- ScHfIrPd (space group F-43m), (110) face, thickness t = 9.2 Å: r²SCAN+SOC (remark: doubtful) average DOS within approximately ±0.2 eV of the Fermi level 0.551 states/eV per atom
- HfTa3Si2 (space group Fmm2), (110) face, thickness t = 4.4 Å: HSE06 average DOS within approximately ±0.2 eV of the Fermi level 0.581 states/eV per atom
- MgCu2Zn4 (space group R-3m), (0001) face, thickness t = 12.4 Å: PBEsol+D3(BJ) average DOS within approximately ±0.2 eV of the Fermi level 0.303 states/eV per atom
- HgZnSeTe (space group Pmn21): LDA average DOS within approximately ±0.2 eV of the Fermi level 0.018 states/eV per atom